DFT results

Q: What does ωB97M-V//ωB97X-D3(BJ) give for the gas-phase dissociation BH3(PMe3) → BH2(PMe3) + H (remark: not checked against measurements)?
A: The bond dissociation energy at 0 K is 3.98 eV.

Task: estimate the ωB97M-V//ωB97X-D3(BJ) result for gas-phase CF₂CFCF₂ fragmentation yielding C₂F₃ and CF₂ (parent molecule: pentafluoroallyl radical) (remark: not checked against measurements).
Answer: bond dissociation energy at 0 K 3.27 eV

Q: What does ωB97M-V//ωB97X-D3(BJ) give for the gas-phase dissociation MoO2(acac) → MoO2 + acac (acac: acetylacetonato) (remark: not checked against measurements)?
A: The bond dissociation energy at 0 K is 5.22 eV.

Task: estimate the CCSD(T)//ωB97X-D3(BJ) result for gas-phase NbO(OH)₂ fragmentation yielding NbO(OH) and OH (remark: not checked against measurements; some of this molecule's thresholds have a large triples correction).
Answer: bond dissociation energy at 0 K 5.43 eV